rutile stannic oxide (No. 136), oxygen–tin divacancy, charge -1, spin 1/2, about C1 symmetry, nucleus: Sn with 6 O at 1.97 to 2.10 Å, 3.82 Å from the atom with the most spin
functional: DFT-HSE06
remark: the isotropic part lacks core polarization
principal ¹¹⁹Sn hyperfine value (smallest in size): 9.53 MHz
principal ¹¹⁹Sn hyperfine value (middle in size): 10.8 MHz
principal ¹¹⁹Sn hyperfine value (largest in size): 11.2 MHz

amorphous WO$_3$ with 4.1 OH/nm² (model of the native oxide on W), reaction [C4H12NSi]H* + Hf(NMe2)4 → [C4H12NSi]Hf(NMe2)3* + HNMe2 (Hf(NMe2)4 = tetrakis(dimethylamido)hafnium) at a full inhibitor layer of bis(dimethylamino)dimethylsilane (bound by SiMe2(NMe2)2 + 2 H* → SiC4H13N* + C2H7N; 2.0 per nm²), surface cell area 1.46 nm²
functional: optB88-vdW//r2SCAN+rVV10
remark: not checked against measurements; a structure isn't fully relaxed; from a constrained structure, not a true saddle; one patch of a glass that a learned potential made; other bonds change too; the reference layer relaxed to a lower form
transition-state energy (relative to the separated reactants): 0.34 eV

clean W(110) surface, ZrCl4 adsorbed on a full inhibitor layer of (dimethylamino)trimethylsilane (bound by SiMe3(NMe2) → SiC5H14N* + ½ H2; 2.0 per nm²), less one molecule per cell,, surface cell area 1.48 nm²
functional: optB88-vdW//r2SCAN+rVV10
remark: not checked against measurements
molecular adsorption energy (negative if bound): -3.62 eV

a-Al$_2$O$_3$ with 7.2 OH/nm², etch step *Al + *OH + HCl(g) → *Al-Cl + H2O(g) (HCl turning OH into H2O), 1.11 nm² supercell
functional: r2SCAN+rVV10
remark: not checked against measurements; one patch of a glass that a learned potential made; other bonds change too; the surface is metastable, as it has a lower form
adsorption energy before reaction (negative if bound): -0.54 eV

single Ni atom on free-standing ML 1T-PtS$_2$ with a top-bottom S vacancy pair at the shortest possible separation
functional: RPBE on r2SCAN+rVV10 geometries
remark: not checked against measurements; the empty opening is metastable; assumes that the spin changes freely; leaving the opening costs more
barrier to pass through the sheet from where it lands: 1.08 eV

transition state in the aqueous cleavage of the Nb-O bond of NbO(OH)2-ONbO(OH)2 (a cluster model of Nb2O5) by acid hydrolysis with H3O⁺, 3 further explicit waters, etchant at 1 mol/L, hydrolysis; at this point: Nb-O breaks
functional: B3LYP-D4/C-PCM
Nb-O distance (bond to the leaving group): 3.147 Å
magnitude of the imaginary frequency: 76 cm-1

the gas-phase dissociative ionization e⁻ + SiBr4 → SiBr3⁺ + Br + 2 e⁻
functional: PBE0-D3(BJ)//ωB97X-D3(BJ)
remark: not checked against measurements
thermochemical threshold energy at 0 K: 11.36 eV

AlN(10$\bar{1}$0) + 2.2 F/nm² (adsorbed on the bare surface), 0.93 nm² supercell
functional: r2SCAN+rVV10
remark: from a provisional projection
mean ICOHP of the intact back bonds to N before the modification (surface Al bonded to 1 F of the added atoms): -6.41 eV
mean ICOHP of the intact back bonds to N after the modification (surface Al bonded to 1 F of the added atoms): -5.52 eV

a 4-layer stack of GaS in AbbA BccB CaaC AbbA stacking, sites lettered from the bottom, anions in capitals
functional: rev-vdW-DF2 with spin-orbit coupling
remark: not checked against measurements
share of the conduction band minimum on layer 1 from the bottom: 23 %
share of the conduction band minimum on layer 2 from the bottom: 33 %
share of the conduction band minimum on layer 3 from the bottom: 28 %
share of the conduction band minimum on layer 4 from the bottom: 16 %

zircon-type hafnium orthosilicate, hydrogen in an interstitial position, lowest formation energy configuration for each q
functional: DD-r2SCAN
remark: not checked against measurements
relaxation volume (charge -1, Fermi level at the valence band top): 2.7 Å³
relaxation volume (charge -1, Fermi level at the conduction band bottom): -1.2 Å³
slope of the formation energy with tensile biaxial strain in the (001) plane (charge -1, Fermi level at the valence band top): 24 meV/%
slope of the formation energy with tensile strain under uniaxial stress along [100] (charge -1, Fermi level at the valence band top, minimum over orientations): -13 meV/%
slope of the formation energy with tensile strain under uniaxial stress along [100] (charge -1, Fermi level at the valence band top, maximum over orientations): 36 meV/%

Hf$_7$P$_4$ (No. 12)
functional: r2SCAN+rVV10//rev-vdW-DF2
remark: not checked against measurements
harmonic enthalpy of formation at 298 K (from solid Hf and black phosphorus): -1.190 eV/atom

the gas-phase reaction [Hf(OH)4]2 → 2 Hf(OH)4
functional: a collision-limit estimate on r2SCAN-D4//PBE0-D3(BJ)
remark: not checked against measurements
log10 of an upper bound on the high-pressure rate constant in s⁻¹ (200 °C): 5.6
log10 of an upper bound on the high-pressure rate constant in s⁻¹ (300 °C): 8.4
log10 of an upper bound on the high-pressure rate constant in s⁻¹ (400 °C): 10.3

α-PbO2-type GeO2, relaxed to zero stress
functional: HSE06 on r2SCAN+rVV10 geometries
remark: the same calculation in r2SCAN+rVV10 missed its lab check; the α-PbO2-type cell's phonons weren't tested
energy relative to the rutile phase: 115.0 meV per formula unit

bare (001) face of TiSi$_2$ in the C54 structure (Strukturbericht notation), tricarbonyl(trimethylenemethane)ruthenium adsorbed on a full inhibitor layer of (dimethylamino)trimethylsilane (bound by SiMe3(NMe2) → SiC3H9* + C2H6N*; 1.3 per nm²), less one molecule per cell,, surface cell area 1.57 nm²
functional: transition-state theory on rev-vdW-DF2//r2SCAN+rVV10
remark: not checked against measurements; the adsorbed molecule has taken so much charge that it has all but reacted; the slab has a lower form; with estimated vibrations
Arrhenius activation energy of molecular desorption (250 °C): 2.88 eV
log10 of the rate constant of molecular desorption in s⁻¹ (150 °C): -15.2
log10 of the rate constant of molecular desorption in s⁻¹ (250 °C): -8.6
log10 of the rate constant of molecular desorption in s⁻¹ (350 °C): -4.1

clean Si(001)-2×1, reaction C (second layer) + Si (top layer) → C (top layer) + Si (second layer) (direct exchange between the top two layers; the two bonded atoms swap places directly, with no adatom or vacancy to help), 2.36 nm² cell
functional: transition-state theory on r2SCAN+rVV10
remark: not checked against measurements; a bare dimer is flat rather than buckled in some state; a structure isn't fully relaxed; its electronic state is in doubt
log10 of the rate constant of crossing the barrier in s⁻¹ (from an intermediate, 400 °C): -0.4
log10 of the rate constant of crossing the barrier in s⁻¹ (from an intermediate, 600 °C): 2.8
log10 of the rate constant of crossing the barrier in s⁻¹ (from an intermediate, 800 °C): 4.8
log10 of the rate constant of crossing the barrier in s⁻¹ (from an intermediate, 1000 °C): 6.1

β-Si3N4(0001) with 6.0 NH2 and 6.0 NH per nm², band of the Si-N stretch of NH2 bonded to Si (mixed with the motion of the slab's own bonds; rock of NH2 bonded to Si; one mode per cell) at the reacting site after the step N-MoF5* + N2H4 → N-MoF4(NHNH2)* + HF (earlier: MoF6 binds at N-H and loses F as HF; one surface proton had also moved), 1.5 nm² cell
functional: DFT-PBEsol
remark: not checked against measurements; the product may have lower forms
infrared intensity (per cell, field normal to the surface): 5.9 km/mol